crystal & space group & system & theory & remark & result \\
\hline
cobalt platinum silicide Co3PtSi4 & R3 & +3.6% shear strain between [0001] and [1-100] & RPBE & - & electronic DOS in a window of about ±0.2 eV centered on the Fermi energy 0.432 states/eV per atom \\
delta-NNb & - & - & PBEsol & - & electronic DOS in a window of about ±0.2 eV centered on the Fermi energy 0.462 states/eV per atom; average band velocity magnitude at EF 8.419 10⁵ m/s \\
Ba2FeNbO6 & P4/mmm & -1.5% biaxial strain in the (001) plane & PBE & not the ground state & electronic DOS in a window of about ±0.2 eV centered on the Fermi energy 0.227 states/eV per atom; degree of spin polarisation around EF -53.51 %; highest spin magnetic moment among all atomic sites 3.537 μB; E_strained − E_unstrained 6.227 meV atom⁻¹; average of the two in-plane principal stresses (tension taken as positive) -4.691 GPa \\
L12 Fe3Pd & Pm-3m & at 3 GPa & PW91 & - & electronic DOS in a window of about ±0.2 eV centered on the Fermi energy 1.100 states/eV per atom; average band velocity magnitude at EF 2.853 10⁵ m/s; degree of spin polarisation around EF -74.73 %; highest spin magnetic moment among all atomic sites 2.732 μB \\
rock-salt CZr & Fm-3m & +2.4% biaxial strain in the (110) plane, other dimensions held & PBE & - & electronic DOS in a window of about ±0.2 eV centered on the Fermi energy 0.157 states/eV per atom; average band velocity magnitude at EF 5.438 10⁵ m/s \\
β-MnNi & - & - & WC & - & electronic DOS in a window of about ±0.2 eV centered on the Fermi energy 0.778 states/eV per atom; average band velocity magnitude at EF 3.451 10⁵ m/s; degree of spin polarisation around EF -64.00 %; highest spin magnetic moment among all atomic sites 3.377 μB \\
ordered Al0.75In0.25P & Pm-3m & - & SCAN & - & electronic DOS in a window of about ±0.2 eV centered on the Fermi energy 0.410 states/eV per atom \\
molybdenum nitride MoN & P6_3/mmc & - & LDA & - & electronic DOS in a window of about ±0.2 eV centered on the Fermi energy 0.397 states/eV per atom \\